MACE-MPA-0 (machine-learned potential) run on BaSrSnGeN4 (space group I-4) finished: energy of mixing from BaSrSn2N4 and BaSrGe2N4 in the I-4 structure = 8.193 meV/atom